Task: estimate the MACE-MPA-0 (machine-learned potential) result for ScAl2BiO6 in R3.
Answer: bulk modulus K 148 GPa